Calculated properties

When the HfVSi4 (010) surface in Amm2 (8.9 Å film) is calculated with PBE, the mean distance to the nearest neighbour is 2.490 Å, the distance between the film's outermost nuclei is 7.556 Å and the shortest distance between two atoms is 2.365 Å.

When a nanosheet of CeLaTe6 in Amm2 (1 layer) is calculated with PBE+D3(BJ), the mean distance to the nearest neighbour is 3.160 Å, the height between the outermost atoms is 9.198 Å and the lattice constant a is 4.374 Å.

We ran LDA on the WMoN2 (110) surface in Pmm2 (9.1 Å film) (remark: doubtful: it includes the strain energy of another functional's geometry) and found that its surface energy is 2.40 J/m2.

We ran TPSS on a Pt-on-Cu substitution (site 3 of 4) in Ag3Cu4Al3 in P3m1 (25% Pt) and found that its density of states within about 0.4 eV of the Fermi level is 0.301 states/eV per atom.

We ran PBE on SiO2 in P6322 and found that its computed widest gap near the Fermi level is 5.442 eV and its computed gap between filled and empty levels is 5.442 eV. Measurements on SiO2 (amorphous, fused silica) find a band gap of 8.9 eV.

When a nanosheet of InGaSe2 in P63mc (1 layer) is calculated with PET-OMat-S+D3(BJ) (machine-learned potential), the energy of formation is -0.44 eV/atom.

When a neutral vacant N site (next to 3 Nb and 3 Ta) in ZrTa2Nb3N6 in Cm (36-atom cell) is calculated with r2SCAN, the density of states within about 0.4 eV of the Fermi level is 0.296 states/eV per atom.

We ran vdW-DF2 on SnGeSi2O8 in C2 and found that its volume is 15.1 Å³/atom.